{"compound": "ZrSe3 (zirconium triselenide)", "space_group": "P2_1/m, No. 11", "system": "+2% biaxial strain in the (001) plane", "method": "HSE06+D3(BJ)", "calculated smallest direct gap [eV]": 1.565}